Computed values

At the DFT (r2SCAN) level, CuTaO3F in P-1, no. 2 (temperature: 600 K) shows a lattice heat conductivity of 4.1 W/(m·K), a lattice contribution to thermal conductivity in the isotopically pure limit of 4.1 W/(m·K), a lattice thermal conductivity including grain-boundary scattering (100 nm grains) of 3.2 W/(m·K), a phonon thermal diffusivity Dph of 1.3 mm²/s, a volumetric heat capacity at constant volume of 3.07 MJ/(m³ K) and a heat-capacity-weighted phonon–phonon linewidth in per cent of frequency of 3.9.

At the r2SCAN+rVV10 level, BaAsS3 in P2_1/c, no. 14 (temperature: 600 K) shows a lattice heat conductivity of 0.72 W/(m·K), a lattice contribution to thermal conductivity in the isotopically pure limit of 0.72 W/(m·K), a lattice thermal conductivity including grain-boundary scattering (100 nm grains) of 0.59 W/(m·K), a phonon thermal diffusivity Dph of 0.48 mm²/s, a volumetric heat capacity at constant volume of 1.49 MJ/(m³ K) and a heat-capacity-weighted phonon–phonon linewidth in per cent of frequency of 6.0.

According to DFT (r2SCAN), LiPN2 in I-42d (at 600 K) has a lattice thermal conductivity (κl) along [100] of 18 W/(m·K), a lattice thermal conductivity κl in the b direction of 18 W/(m·K) and a lattice thermal conductivity along the c axis of 20 W/(m·K).

At the r2SCAN+rVV10 level, Ba5Sb2O2 in P4/mmm, no. 123 (temperature: 300 K) shows a lattice heat conductivity of 1.1 W/(m·K), a lattice contribution to thermal conductivity in the isotopically pure limit of 1.1 W/(m·K), a lattice thermal conductivity including grain-boundary scattering (100 nm grains) of 0.93 W/(m·K), a phonon thermal diffusivity Dph of 0.89 mm²/s, a volumetric heat capacity at constant volume of 1.20 MJ/(m³ K) and a heat-capacity-weighted phonon–phonon linewidth in per cent of frequency of 7.6.

According to DFT (r2SCAN), CuNbO3F in P-1 (at 300 K) has a lattice thermal conductivity (κl) along [100] of 7.9 W/(m·K), a lattice thermal conductivity κl in the b direction of 5.2 W/(m·K) and a lattice thermal conductivity along the c axis of 8.6 W/(m·K).

At the DFT (r2SCAN) level, SmF3 in Pnma, no. 62 (temperature: 600 K) shows a lattice heat conductivity of 2.4 W/(m·K), a lattice contribution to thermal conductivity in the isotopically pure limit of 2.4 W/(m·K), a lattice thermal conductivity including grain-boundary scattering (100 nm grains) of 2.1 W/(m·K), a phonon thermal diffusivity Dph of 0.77 mm²/s, a volumetric heat capacity at constant volume of 3.12 MJ/(m³ K) and a heat-capacity-weighted phonon–phonon linewidth in per cent of frequency of 5.8.

At the DFT (r2SCAN) level, CaSn2O5 in Cmcm (at 600 K) shows a lattice thermal conductivity (κl) along [100] of 2.9 W/(m·K), a lattice thermal conductivity κl in the b direction of 2.1 W/(m·K) and a lattice thermal conductivity along the c axis of 2.4 W/(m·K).

According to DFT (r2SCAN), IrBiP in P2_1/c, no. 14 (temperature: 600 K) has a lattice heat conductivity of 10 W/(m·K), a lattice contribution to thermal conductivity in the isotopically pure limit of 10 W/(m·K), a lattice thermal conductivity including grain-boundary scattering (100 nm grains) of 5.6 W/(m·K), a phonon thermal diffusivity Dph of 5.0 mm²/s, a volumetric heat capacity at constant volume of 2.03 MJ/(m³ K) and a heat-capacity-weighted phonon–phonon linewidth in per cent of frequency of 1.1.

According to r2SCAN+rVV10, Ga3AlSe4 in P6_3mc, no. 186 (temperature: 600 K) has a lattice heat conductivity of 7.9 W/(m·K), a lattice contribution to thermal conductivity in the isotopically pure limit of 8.1 W/(m·K), a lattice thermal conductivity including grain-boundary scattering (100 nm grains) of 5.1 W/(m·K), a phonon thermal diffusivity Dph of 4.8 mm²/s, a volumetric heat capacity at constant volume of 1.65 MJ/(m³ K) and a heat-capacity-weighted phonon–phonon linewidth in per cent of frequency of 1.8.

According to r2SCAN+rVV10, BaCaZnSb2 in Cmc2_1, no. 36 (temperature: 300 K) has a lattice thermal conductivity (κl) along [100] of 2.5 W/(m·K), a lattice thermal conductivity κl in the b direction of 1.8 W/(m·K) and a lattice thermal conductivity along the c axis of 1.5 W/(m·K).

At the DFT (r2SCAN) level, NaNdO2 in I4_1/amd, no. 141 (temperature: 300 K) shows a lattice thermal conductivity (κl) along [100] of 6.1 W/(m·K), a lattice thermal conductivity κl in the b direction of 6.1 W/(m·K) and a lattice thermal conductivity along the c axis of 5.3 W/(m·K).

According to r2SCAN+U, ZnCoCr4O8 in F-43m (at 600 K) has a lattice heat conductivity of 20 W/(m·K), a lattice contribution to thermal conductivity in the isotopically pure limit of 20 W/(m·K), a lattice thermal conductivity including grain-boundary scattering (100 nm grains) of 11 W/(m·K), a phonon thermal diffusivity Dph of 5.4 mm²/s, a volumetric heat capacity at constant volume of 3.66 MJ/(m³ K) and a heat-capacity-weighted phonon–phonon linewidth in per cent of frequency of 1.2.

At the DFT (r2SCAN) level, LaGaOS2 in Pca2_1, no. 29 (temperature: 600 K) shows a lattice heat conductivity of 2.5 W/(m·K), a lattice contribution to thermal conductivity in the isotopically pure limit of 2.5 W/(m·K), a lattice thermal conductivity including grain-boundary scattering (100 nm grains) of 1.9 W/(m·K), a phonon thermal diffusivity Dph of 1.3 mm²/s, a volumetric heat capacity at constant volume of 1.98 MJ/(m³ K) and a heat-capacity-weighted phonon–phonon linewidth in per cent of frequency of 3.2.

According to r2SCAN+rVV10, AcBrClF in R3m, no. 160 (temperature: 300 K) has a lattice thermal conductivity (κl) along [100] of 3.4 W/(m·K), a lattice thermal conductivity κl in the b direction of 3.4 W/(m·K) and a lattice thermal conductivity along the c axis of 0.68 W/(m·K).

According to r2SCAN+rVV10, GaSiPS in P3m1, no. 156 (temperature: 300 K) has a lattice heat conductivity of 41 W/(m·K), a lattice contribution to thermal conductivity in the isotopically pure limit of 43 W/(m·K), a lattice thermal conductivity including grain-boundary scattering (100 nm grains) of 16 W/(m·K), a phonon thermal diffusivity Dph of 25 mm²/s, a volumetric heat capacity at constant volume of 1.66 MJ/(m³ K) and a heat-capacity-weighted phonon–phonon linewidth in per cent of frequency of 0.42.

Experiment gives Se (P3121) a thermal conductivity of 1.31 W/(m K) (gray (trigonal), in the basal plane, 298 K) and a thermal conductivity of 4.52 W/(m K) (gray (trigonal), along c, 298 K). According to r2SCAN+rVV10, trigonal Se in P3121 (at 300 K) has a lattice thermal conductivity (κl) along [100] of 1.0 W/(m·K), a lattice thermal conductivity κl in the b direction of 1.0 W/(m·K) and a lattice thermal conductivity along the c axis of 5.0 W/(m·K).